Computed values

Task: estimate the DFT-r2SCAN result for the (112̄) CaNbO₄ surface (P2₁/c, monoclinic).
Answer: surface energy 0.86 J/m²

Task: estimate the r2SCAN+rVV10 result for CsH2AsO4 (Fdd2).
Answer: net magnetic moment 0.00 μB per atom

Q: What does DFT-HSE06 give for Mn₂Fe₃Cr(PO₄)₆ (P1, triclinic)?
A: The formation energy is -2.14 eV per atom.

Task: estimate the DFT-r2SCAN result for the (100) surface of V2RuB2 (P4/mbm).
Answer: work function 4.33 eV

Task: estimate the DFT-HSE06 result for NaGaS₂ (I4̄2d, tetragonal).
Answer: calculated least direct gap 3.80 eV

Q: What does r2SCAN+rVV10 give for double perovskite Sr₂InTaO₆?
A: The density is 7.08 g/cm³, the energy above competing phases is -43 meV/atom and the cohesive energy is 6.24 eV/atom.

Q: What does DFT-r2SCAN give for the (0001) RbAlP surface (P3̄m1, trigonal)?
A: The surface energy is 0.17 J/m².

Q: What does DFT-r2SCAN give for Ti₂Mn₃Ge (P6₃/mmc, hexagonal) (remark: the magnetic order is undecided)?
A: The net magnetic moment is 0.18 μB per atom.

Q: What does DFT-r2SCAN give for Fe₇SnN₂ (P4/mmm, tetragonal)?
A: The largest atomic moment is 3.13 μB, the magnetisation is 1.81 T and the size of the spin polarisation at Fermi level is 71 %.

Q: What does r2SCAN+U give for ZnV₃O₈ (Iba2, orthorhombic)?
A: The bulk modulus is 121 GPa.

Task: estimate the the learned potential PET-MAD (at r2SCAN's structures) result for Sr2Ga3 (Cmcm).
Answer: formation energy by a learned potential -0.573 eV per atom, height above the mixture of other formulas by a learned potential 0.0 meV per atom and pressure by a learned potential at DFT's cell -0.3 GPa

Task: estimate the DFT-HSE06 result for Ge2Te3 (C2).
Answer: calculated least direct gap 1.58 eV

Task: estimate the AFQMC on cohesion (against r2SCAN) result for brizziite (sodium antimonate).
Answer: correction by AFQMC to the cohesive energy -0.03 eV per atom

Task: estimate the G0W0 from HSE06 with spin-orbit coupling result for Sb₄Te₃ (R3̄m, rhombohedral).
Answer: inversion energy by G0W0 (negative if inverted) -0.99 eV

Q: What does DFT-r2SCAN give for Hf₅NbC₆ (C2/m, monoclinic)?
A: The density is 11.95 g/cm³, the energy above competing phases is -4 meV/atom, the cohesive energy is 8.02 eV/atom and the states at Fermi level is 0.16 per eV per atom.

Task: estimate the DFT-r2SCAN result for MgPd (P4/mmm, tetragonal).
Answer: density 6.93 g/cm³, cohesive energy 3.62 eV/atom and states at Fermi level 0.323 per eV per atom